Crystal & Space group & System & Functional & Remark & E$_{vac}$ − E$_{CBM}$ [eV] & observed \\
\hline
(100) CuLaOSe surface & P4/nmm, #129 & film thickness 6.0 Å & PBEsol & - & 2.38 & - \\
(10$\bar{1}$0) AlN surface & - & film thickness 10.8 Å & PBEsol & - & 3.07 & AlN (wurtzite, P63mc): electron affinity = 1.9 eV (298 K) \\
(010) ordered Ge$_{0.5}$Sn$_{0.5}$O$_2$ surface & Cmmm, #65 & film thickness 6.6 Å & PBE & - & 6.29 & - \\
(10$\bar{1}$1) AlGaO$_3$ surface & R$\bar{3}$, #148 & film thickness 12.2 Å & LDA & - & 4.94 & - \\
(110) SiSe$_2$ surface & I$\bar{4}$2d, #122 & film thickness 8.0 Å & PBE0@PBE & - & 3.69 & - \\
MgO & Fm-3m & (110) surface, 8.8 Å film & HSE06@PBE & - & 2.21 & MgO (Fm-3m): electron affinity = 1 eV \\
WSSe & R3m, #160 & sheet, number of layers: 1 & LDA & doubtful & 4.26 & - \\
(11$\bar{2}$0) ordered Sc$_{0.5}$Al$_{0.5}$N surface & P3m1, #156 & film thickness 6.7 Å & PBEsol & - & 2.17 & - \\
(010) BiSbTe$_4$ surface & C2/m, #12 & film thickness 9.2 Å & PBEsol & - & 4.04 & - \\
(100) Al$_2$InSbAs$_2$ surface & Imm2, #44 & film thickness 8.4 Å & HSE06 & - & 3.82 & - \\
galena (PbS) & Fm-3m & (001) surface, 11.8 Å film & r²SCAN & - & 2.88 & PbS (Fm-3m): electron affinity = 4.6 eV (300 K) \\
(100) HgZn$_2$Mg$_3$O$_6$ surface & C2, #5 & film thickness 4.9 Å & r2SCAN+SOC & - & 4.15 & - \\
Sb$_2$Se$_3$ & Pnma, #62 & sheet, 2L & HSE06@PBE & - & 4.04 & Sb2Se3 (Pnma): electron affinity = 4.15 eV \\
Cd2SnO4 & - & (010) film, about 10 Å thick, with Mg for the outermost Cd & HSE06 & - & 4.81 & - \\
(010) GaIn$_2$Sb$_3$ surface & Imm2, #44 & film thickness 20.3 Å & LDA & - & 4.56 & - \\
(010) SiGe$_2$N$_4$ surface & P2$_1$/m, #11 & film thickness 7.6 Å & PBEsol+D3 & - & 4.88 & - \\
Sn3GeN2Br2 & - & sheet & HSEsol & doubtful & 4.64 & - \\
W$_2$MoSe$_3$Te$_3$ & - & sheet & PW91 & doubtful & 4.16 & - \\
(001) ordered Hf$_{0.5}$Zr$_{0.5}$O$_2$ surface & P2$_1$/m, #11 & film thickness 14.3 Å & RPBE & doubtful: the cells may differ in a second way, such as a distortion that only some of them made, so their differences needn't come from the stated change & 1.75 & - \\
Ge$_5$SiP$_6$ & Cm, #8 & sheet, 2L & PBE+D3(BJ) & - & 4.20 & - \\
(110) zinc blende TiC surface & F$\bar{4}$3m, #216 & film thickness 6.7 Å & r²SCAN & - & 3.33 & - \\
(001) rock salt CaS surface & - & film thickness 8.5 Å & HSE03 & - & 1.97 & - \\
ordered W$_{0.5}$Mo$_{0.5}$O$_2$ & - & Ru-on-Mo substitution (RuMo) in a sheet, on 1 of 6 sublattice sites & r²SCAN & - & 6.04 & - \\
InAlS3 & P63/mmc & (10-10) surface, 13.5 Å film & LDA & - & 4.96 & - \\
(100) AlGa$_2$P$_3$ surface & Imm2, #44 & film thickness 3.9 Å & HSE06@PBE & - & 3.43 & - \\
(11$\bar{2}$0) GaInPAs surface & R3m, #160 & film thickness 10.3 Å & PBE & - & 4.08 & - \\
rhombohedral MoS$_2$ & - & sheet, 2L & HSE06@PBE & doubtful & 3.86 & MoS2 (P63/mmc): electron affinity = 4 eV \\
(110) zinc blende AlP surface & F$\bar{4}$3m, #216 & film thickness 11.6 Å & PBEsol & - & 4.59 & - \\
Mo2SeS3 & - & sheet & HSE06 & - & 3.87 & - \\
(010) Ge$_2$NPO surface & Cc, #9 & film thickness 6.2 Å & AM05 & - & 4.11 & - \\
BeSnS$_2$ & Cm, #8 & sheet, 2L & PBE+D3 & doubtful & 4.28 & - \\
P & - & Sb substitutional (SbP) in a sheet, x_Sb = 5.56% & revTPSS & doubtful & 4.45 & - \\